With LAK on r2SCAN geometries, we obtain for a metal with a share of the trapped electrons at interstitial H (charge -1; with two electrons trapped on metals) in amorphous InGaZnO4 (remark: such values missed their lab check, which had only other elements; a learned potential made the glass; some sites may ionize in a larger cell; some sites aren't minima in HSE06; most sites include a lasting rearrangement of the glass; most sites are probably less stable than at charge +1) a mean absolute ¹¹⁵In NQCC (C_Q) for 67 sites occupied by In of 275 MHz, a min. absolute ¹¹⁵In QCC (C_Q, 67 In sites) of 126 MHz, a ¹¹⁵In C_Q magnitude (max. of 67 In sites) of 488 MHz, a 1σ spread in the magnitude of C_Q(¹¹⁵In) across 67 In sites of 84 MHz, an average magnitude of C_Q = e²qQ/h for ¹¹⁵In over the 3 sites with In–O coordination number 2 of 327 MHz and an average magnitude of C_Q = e²qQ/h for ¹¹⁵In over the 18 sites with In–O coordination number 3 of 312 MHz.